DFT results

[DFT-PBEsol] BaAs in P-6m2: volume = 34.8 Å³ per atom
[DFT-PBEsol] Yb4P2O in I4/mmm: extinction coefficient at 193 nm = 1.819